GFN1-xTB (tight binding) run on ordered Sn0.25Ge0.125Si0.625 (P3m1) (remark: without LO-TO splitting) finished: highest-frequency Γ mode without LO–TO splitting = 408 cm-1
PET-OMat-S (machine-learned potential) run on TaFePtPd (I-4m2), under biaxial strain of -1% in the (001) plane (remark: without LO-TO splitting) finished: highest-frequency Γ mode without LO–TO splitting = 186 cm-1
DFT (r2SCAN) run on KNa2SbO4 (I-42m), on the lattice of RbNa2SbO4 (remark: without LO-TO splitting) finished: highest-frequency Γ mode without LO–TO splitting = 709 cm-1
DFT (PBEsol) run on CuAl2-type In2Cu (I4/mcm) (remark: without LO-TO splitting) finished: highest-frequency Γ mode without LO–TO splitting = 173 cm-1
DFT (r2SCAN) run on MgBeSn2As4 (I-4) (remark: without LO-TO splitting) finished: highest-frequency Γ mode without LO–TO splitting = 480 cm-1
PET-MAD-S 1.6 (machine-learned potential) run on BaCdOPo (P63mc) (remark: without LO-TO splitting) finished: highest-frequency Γ mode without LO–TO splitting = 489 cm-1
CHGNet 0.3.0 (machine-learned potential) run on ZrNi2P2 (I4/mmm), under biaxial strain of -1% in the (100) plane (remark: without LO-TO splitting) finished: highest-frequency Γ mode without LO–TO splitting = 333 cm-1
DFT (r2SCAN) run on CaLaIn4 (Imm2), -3% strain applied along the [100] axis (remark: without LO-TO splitting) finished: highest-frequency Γ mode without LO–TO splitting = 160 cm-1